Calculations on Hf3Te2 (I4/mmm) with PBEsol + spin-orbit coupling yield a Fermi-surface rms of the electron group velocity of 0.44 ×10⁶ m/s, an ω_log of 8.2 meV, a coupling-weighted RMS phonon energy of 10 meV, an EPC constant λ × second moment of the phonon energy ⟨ω²⟩ of 41 meV², a λ-weighted median phonon energy of 6.8 meV and a highest phonon energy ħω_max of 22 meV. Calculations on SrHg2F8 (I422) with DFT (r2SCAN) (remark: without LO-TO splitting) yield a highest Γ-point phonon frequency of 482 1/cm. With DFT (r2SCAN), we obtain for CuAl2Cr3Se8 (R3m) a formation energy of -0.86 eV per atom. With HSE06 + spin-orbit coupling, we obtain for hole transport in Y2O2(CN2) (yttrium oxycyanamide) (P-3m1) a highest power factor normalised by the relaxation time at 300 K of 18 ×10¹⁰ W/(m K² s), a highest power factor normalised by the relaxation time at 600 K of 37 ×10¹⁰ W/(m K² s) and a highest power factor normalised by the relaxation time at 900 K of 50 ×10¹⁰ W/(m K² s). Calculations on BiTiRuO6 (P312) (absolute temperature 300 K) with DFT (r2SCAN) yield a lattice thermal conductivity (kL) of 2.7 W/(m·K), a lattice thermal conductivity without isotope scattering of 2.7 W/(m·K), a lattice thermal conductivity at a crystallite size of 100 nm of 2.2 W/(m·K), a lattice thermal diffusivity αL of 1.0 mm²/s, a CV/V of 2.55 MJ/(m³ K) and a heat-capacity-weighted anharmonic phonon linewidth as a percentage of frequency of 3.5. With r²SCAN+rVV10, we obtain for BaSi2As2 (P42mc) (at 600 K) a grain-interior phonon thermal conductivity parallel to a at 100 nm grain size of 0.99 W/(m·K), a lattice thermal conductivity along the b axis within a single 100 nm grain of 0.99 W/(m·K) and a κL along c in a single 100 nm grain of 0.80 W/(m·K). Calculations on MgZnTe2 (R3m) with r²SCAN and r²SCAN+rVV10 yield a no of 2.533 and a n (E ∥ c) of 2.480. Calculations on n-type conduction in Pb3SnTe4 (P4/mmm) with r²SCAN + spin-orbit coupling (remark: The undoped crystal's own electrons and holes change the coefficient by 10 μV/K or more up to 10¹⁹ per cm³ at 300 K, up to 10¹⁹ at 600 K and up to 10²⁰ at 900 K, and the second set's often at heavier doping and lower temperature too. Those values hang on the gap, and on giving electrons and holes the same relaxation time. r2SCAN usually makes a gap too narrow. HSE06 gives these bands a gap of 0.06 eV) yield a peak relaxation-time-normalized power factor at 300 K with S at least 100 μV K⁻¹ in absolute value of 2.9 ×10¹⁰ W/(m K² s), a peak relaxation-time-normalized power factor at 600 K with S at least 100 μV K⁻¹ in absolute value of 18 ×10¹⁰ W/(m K² s) and a peak relaxation-time-normalized power factor at 900 K with S at least 100 μV K⁻¹ in absolute value of 56 ×10¹⁰ W/(m K² s). With hybrid DFT (HSE06), we obtain for Bi4MgO8 (P-1) a clamped-ion dielectric permittivity ε(∞) of 5.80, a refractive index of 2.41, a birefringence Δn of 0.203, a sub-bandgap reflectance of 0.171 and an electronic polarizability αe of 29.1 Å³ per formula unit. With DFT (r2SCAN), we obtain for YN (yttrium nitride) (P6_3/mmc) a per-axis rms displacement of Y atoms from equilibrium at 0 K of 0.034 Å and a per-axis rms displacement of N atoms from equilibrium at 0 K of 0.056 Å. With DFT (r2SCAN), we obtain for chalcopyrite MgSiAs2 (I-42d) a fixed-lattice el-ph contribution to dE_g/dT at 300 K of -0.32 meV/K, a zero-point vibrational correction to the bandgap without lattice expansion of -65 meV and a phonon-induced band gap shift at 300 K (fixed lattice, including zero-point motion) of -129 meV. Calculations on Gd2Si2O7 (gadolinium pyrosilicate) (P2_1/c) with DFT (r2SCAN) yield a highest lattice vibrational frequency of 1050 1/cm, a highest Γ-point LO phonon wavenumber of 1050 1/cm, a phonon band center of 444 1/cm, a Debye temperature from the mean phonon frequency of 852 K, a largest phonon band gap of 143 1/cm and an E_ZPE of 82.6 meV/atom.